r2SCAN+rVV10 predicts that C22H12Cl2N2O (space group P-1, No. 2) has a m_e* of 5.50 m_0.
r2SCAN shifted to the HSE06 gap predicts that LiMnIrH6 (space group F-43m) has a long-wavelength refractive index of 2.22, a clamped-ion dielectric permittivity ε(∞) of 4.93, an index of refraction n for 589 nm light of 2.29, an Abbe number V_d of 25, a photon energy at which the direct absorption coefficient reaches 1 μm⁻¹ of 4.53 eV and a calculated absorption threshold measured from the band-gap energy of 0.79 eV.
r2SCAN+U gives BaLa4Mn5O15 (space group C2/m) a mass per unit volume of 6.71 g/cm3.
r2SCAN+rVV10 shifted to the HSE06 gap predicts that CuC3H6S3I (space group P-1, No. 2) has an index of refraction at 22° to the a-axis for a wavelength of 589 nm of 1.91, a n(589 nm) at 42° from the b axis of 2.18 and a refractive index at 33° from [001] at a wavelength of 589 nm of 2.46.
DFT-HSE06 gives CsLiTiBr6 (space group P312, No. 149) a calculated lowest direct bandgap of 2.85 eV, a bandgap calculated with spin–orbit coupling (SOC) of 2.67 eV and a calculated spin-orbit-corrected direct band-gap energy of 2.67 eV.
r2SCAN+rVV10 gives ordered Ta0.25Nb0.75Se2 (space group R-3m, No. 166) an average volume per atom of 22.6 Å3/atom.
DFT-r2SCAN predicts that Sc3Ni7P4 (space group C2/m, No. 12) has an ω_p of 1.98 eV, a √⟨v_F²⟩ of 1.83 ×10⁵ m/s, a resistivity–mean free path product (ρλ) of 26.2 ×10⁻¹⁶ Ω m², a smallest principal plasma frequency of 1.63 eV, a ħω_p (max) of 2.26 eV and a ρ_0λ along the best axis of 19.9 ×10⁻¹⁶ Ω m².
r2SCAN+rVV10 predicts that Sc6Sb5Te (space group C2/m, No. 12) (remark: metallic, and in good metals electrons carry most of the heat) has a bulk-to-shear modulus ratio of 1.64, a longitudinal sound velocity of 4.87 km s⁻¹, a transverse elastic wave velocity v_t of 2.82 km s⁻¹, a mean sound velocity v_m of 3.13 km s⁻¹, a Debye temp. of 319 K and a minimum lattice thermal conductivity κ_min of 0.68 W m-1 K-1.